Computed values

Q: What does DFT-PBEsol give for the band of the rock of SiH3 bonded to Si (2 modes per cell) at the reacting site after the step SiH4(g) → SiH3* + H* (at the two atoms of one dimer (bare Si and bare Si)) on bare silicon (001) surface with a 2×1 reconstruction (2.4 nm² cell) (remark: not checked against measurements; the product may have lower forms)?
A: The infrared band strength per cell for out-of-plane polarisation is 0.9 km/mol.

Q: What does rev-vdW-DF2 give for the band of the antisymmetric C-H stretch of CH2 bonded to C and Si (mixed with the antisymmetric C-H stretch of CH2 bonded to two C; one mode per cell) at the reacting site after the step O-H* + Si(nPr)(OMe)3 → O-Si(nPr)(OMe)2* + MeOH on amorphous SiO2 slab bearing 4.1 OH per square nanometer of surface (1.5 nm² cell) (remark: not checked against measurements; one small patch, and a learned potential made the glass; the product may have lower forms)?
A: The infrared band strength per cell for out-of-plane polarisation is 0.2 km/mol.